Simulation summary

Calculations on tetragonal TiRh (shear strain of +4.5% between the [100] and [001] directions) with GW (G0W0@PBE) yield a DOS within ~0.2 eV of E_F of 1.046 states/eV per atom and an avg. Fermi velocity v_F of 3.749 10⁵ m/s.